Calculated properties

[DFT (PBEsol)] NiFe in Pmma, (001) surface, 12.9 Å film: total magnetic moment per atom = 1.63 μ_B/atom
[DFT (PBEsol)] manganese arsenide in Pnma, (001) face, slab thickness = 6.0 Å: total magnetic moment per atom = 1.18 μ_B/atom
[r2SCAN meta-GGA] Ni2PS6Sb in P31m, sheet, 1-layer: total magnetic moment per atom = 0.20 μ_B/atom
[PBE+rVV10L] CoFe in Cmmm: total magnetic moment per atom = 2.15 μ_B/atom; vs measured: CoFe (CsCl type (B2), Pm-3m): saturation moment per atom 2.35 μB (atomically ordered)